DFT results

| Crystal | System | Functional | Remark | Result |
|---|---|---|---|---|
| c-Si | scandium on a lattice site, q = -1 | DFT-r2SCAN | such values missed their lab check; one k-point can split like atoms by about 0.3 eV; the frozen core may make Si's shifts 10 to 20% too large | initial-state Si 2p binding-energy shift from the perfect crystal (mean over 4 atoms 2.6 Å from the defect's centre) -1.21 eV; initial-state Si 2p binding-energy shift from the perfect crystal (mean over 12 atoms 3.9 Å from the defect's centre) -0.27 eV |
| α-quartz SiO2 | hydrogen interstitial next to a vacant silicon site, q = -1 | DFT-r2SCAN | such values missed their lab check; the frozen core may make Si's shifts 10 to 20% too large | initial-state Si 2p binding-energy shift from the perfect crystal (one atom 2.7 Å from the defect's centre) -1.34 eV; initial-state Si 2p binding-energy shift from the perfect crystal (one atom 2.8 Å from the defect's centre) -1.96 eV; initial-state Si 2p binding-energy shift from the perfect crystal (one atom 3.0 Å from the defect's centre) -0.07 eV; initial-state Si 2p binding-energy shift from the perfect crystal (one atom 3.1 Å from the defect's centre) -0.01 eV |
| β-Si3N4 | lead replacing silicon, q = -2 | DFT-r2SCAN | such values missed their lab check | initial-state Si 2p binding-energy shift from the perfect crystal (one atom 3.7 Å from the defect's centre) -1.86 eV; initial-state Si 2p binding-energy shift from the perfect crystal (one atom 3.9 Å from the defect's centre) -1.88 eV |
| 4H-SiC | oxygen interstitial next to a nitrogen interstitial, polytype 4H, defect charge -1, C position with 4-fold Si coordination at 1.88-1.90 Å | DFT-r2SCAN | such values missed their lab check | initial-state Si 2p binding-energy shift from the perfect crystal (mean over 2 atoms 2.8 Å from the defect's centre) -0.28 eV; initial-state C 1s binding-energy shift from the perfect crystal (one atom 3.0 Å from the defect's centre, the lower in value of 2 sorts there) -0.81 eV; initial-state C 1s binding-energy shift from the perfect crystal (mean over 2 atoms 3.0 Å from the defect's centre, the higher in value of 2 sorts there) -0.72 eV; initial-state C 1s binding-energy shift from the perfect crystal (one atom 3.6 Å from the defect's centre, the lower in value of 2 sorts there) -0.60 eV; initial-state C 1s binding-energy shift from the perfect crystal (one atom 3.6 Å from the defect's centre, the higher in value of 2 sorts there) -0.53 eV |